Computed values

Calculations on Cu substituting for Al in Al1 As1 (charge -2, atom: As with 1 Cu at 2.39 Å and 3 Al at 2.41 Å, 2.4 Å from the defect) with DFT-r2SCAN yield a ground-state Bader charge of As of -1.79 e and a shift in the QTAIM atomic charge of As from its value in the defect-free crystal of 0.23 e.
Calculations on the complex formed by the As vacancy and Cu substituting for Ga in As1 Ga1 (defect charge of +1) with DFT-r2SCAN yield an As Bader charge averaged over 3 atoms located 2.9 Å from the center of the defect of -0.60 e, a Ga Bader charge averaged over 3 atoms located 3.7 Å from the center of the defect of 0.61 e, a Ga Bader charge averaged over 6 atoms located 4.1 Å from the center of the defect of 0.67 e, an As Bader charge averaged over 2 atoms located 4.3 Å from the center of the defect of -0.65 e, a Ga Bader charge averaged over 3 atoms located 4.8 Å from the center of the defect of 0.66 e and an As Bader charge averaged over 3 atoms located 5.3 Å from the center of the defect of -0.66 e.
With DFT-r2SCAN, we obtain for Hg substituting for Ga in CuAu-type In0.5Ga0.5As (In and Ga in alternate (001) planes (the real alloy is mostly random), charge -1, atom: As with 1 Ga at 2.42 Å, 2 In at 2.59 Å and 1 Hg at 2.63 Å, 2.6 Å from the defect) a ground-state Bader charge of As of -0.60 e and a shift in the QTAIM atomic charge of As from its value in the defect-free crystal of 0.09 e.
Calculations on (111) cleavage with As replacing Ir atoms at the fracture plane in Ir (Fm-3m, cubic) (3.91 As atoms/nm² (1 per 4 primitive surface cells), charge-neutral supercell, cleaved between atomic layers 2.22 Å apart, As on the relaxed cleavage surface) with DFT-r2SCAN yield a q_Bader(As) of 0.30 e, a nearest As–Ir separation of 2.459 Å and a height h_As above the highest host surface atom of 0.64 Å.
With r2SCAN on r2SCAN+rVV10 geometries, we obtain for an As atom (bonded to 3 H, and to Si of the surface) of intact adsorbed AsH3 on bare β-Si3N4(0001) (coverage 0.67 per nm²) (remark: the surface is metastable, as it has a lower form; at best metastable, as a reacted form is lower) a Bader charge on As in the ground state of 0.63 e, a q_Bader(As) with the core hole (hole charge included) of 0.39 e and a number of electrons gained by the adsorbate on core-hole formation from Bader analysis, which overestimates the charge transfer of 0.34.